formula; space group; system; functional; remark; result
diamond(111) with each topmost C atom bonded to one H atom; -; "band of the symmetric N-C stretch of CH3 bonded to N (mixed with the motion of the slab's own bonds; 4 modes per cell) at the reacting site after the step C-H* + Hf(NMe2)4 → C-Hf(NMe2)3* + HNMe2, 0.9 nm² cell"; rev-vdW-DF2; "the product may have lower forms; less sure, as it couples to atoms that were held"; harmonic freq. (intensity-weighted avg.) 945 cm⁻¹
ordered AlSb0.75As0.25; #215; interstitial Ru atom (Ru(i)), an ordered alloy; DD-RSH-CAM; "a lower state may be missing; this method missed its lab check on levels"; "zero-phonon line energy E_ZPL for capture of an electron by the defect with charge +1 0.96 eV; lattice relaxation energy for electron capture by the +1 charge state 0.15 eV; average vibrational quantum for electron capture by a centre of charge +1 25 meV; HR factor S, lower limit (e⁻ capture, charge state +1) 5.8; classical ΔEb for nonradiative electron capture at charge +1 1.13 eV; Eem (radiative e⁻ capture, initial charge +1) 0.81 eV"
an O vacancy near the interface of SiO2 on GaN(1-100); -; 0.7 Å into the amorphous SiO2 from interface 1, at a site bonded to 1 Ga + 1 Si; DFT-r2SCAN; "one site in one model; shallow levels aren't counted"; "stable charge state at the VBM of GaN 1 e; stable charge state for the Fermi level at the GaN conduction band minimum 0.00 e"
gas-phase dissociative electron attachment e⁻ + YCl2(NHtBu) → YCl(NHtBu)⁻ + Cl; -; -; CCSD(T)//ωB97X-D3(BJ); not checked against measurements; thermochemical reaction threshold ΔE(0 K) 4.09 eV
Pt_i in amorphous Al2O3; -; charge +2, Fermi level at mid-gap, mean over cells' lowest sites; DD-PBE0 on r2SCAN geometries; "not checked against measurements; a learned potential made the glass"; solution energy (atomic Pt reference) -2.03 eV
Hf2Si2O5N2 in the amorphous state; -; reaction Si-N + H2 → Si-H + H-N of one molecule with one Si-N bond, at one 1.74 Å bond picked as typical, with the attacked Si bonded to 1 O and 3 N, and the leaving N to 2 Si and 1 Hf at angles of 91° and 138° to the bond; r2SCAN+rVV10; "this method missed its lab check on reaction energies; a learned potential made the glass; the search is unsure in glasses with a metal; the attacked bond doesn't fully break"; "Gibbs free energy of reaction at 25 °C with each gas at 1 bar 1.71 eV; Gibbs free energy of reaction at 400 °C with each gas at 1 bar 2.21 eV; Gibbs free energy of reaction at 900 °C with each gas at 1 bar 2.89 eV"
SiO2(101) surface in the α-cristobalite phase with a silanol number of 4.9 OH/nm² (single silanols); -; "etch step (*O)SiF3 + ClF3(g) → *OClF2 + SiF4(g) (ClF3 breaking the last Si-O back bond; once the site has reacted with 2 HF), 1.63 nm² cell"; HSE06-D3(BJ)//r2SCAN+rVV10; "r2SCAN+rVV10 missed its lab check on barriers; a higher saddle may lie on the way; a lower path may exist; the saddle covers only a later part of the step; the saddle covers only part of the step"; ΔE‡_rev (adsorbed products → TS) 0.80 eV
amorphous In-Ga-Zn oxide (In:Ga:Zn = 1:4:1); -; O atom (bonded to 3 Ga and 1 Zn at 1.84 to 2.19 Å), defect-free, quenched sample 4; DFT-r2SCAN; "such values missed their lab check; a learned potential made the glass"; "C_Q(¹⁷O) 3.46 MHz; electric field gradient asymmetry parameter 0.73"